formula, symmetry, case, functional, paramagnetic DMFT band gap [eV], m*/m_band (DMFT), Sommerfeld coefficient γ per formula unit from DMFT [mJ/(mol K²)], "DMFT long-time local moment along one axis in the paramagnetic state, maximum over sites [Bohr magnetons]", maximum root-mean-square z component of the instantaneous local moment in DMFT [Bohr magnetons]
Ba2NiZn2P3, P63/mmc, "double counting: fixed, kelvin: 600", "PBEsol+DMFT at 600 K with a fixed double counting, paramagnetic", 0.0, 1.70, 16.0, 0.30, 0.98